Simulation summary

an O vacancy with added N near the interface of Si4O5N2 on Si(001), 0.3 Å into the amorphous Si4O5N2 from interface 1 | HISS (remark: one site in one model; shallow levels aren't counted) | stable charge with the Fermi level at the VBM of Si 1 e | stable charge with the Fermi level at the CBM of Si -1 e
interstitial H atom near the interface of an Al<sub>2</sub>O<sub>3</sub> layer on Si(001), 0.1 Å into the Si from interface 1, the upper (001) face of Si against Al2O3, bonded to 1 O at charge +1, bonded to 1 Si at charge -1 | HSE06 (remark: one site in one model; shallow levels aren't counted) | stable charge with the Fermi level at the VBM of Si 1 e | stable charge with the Fermi level at the CBM of Si -1 e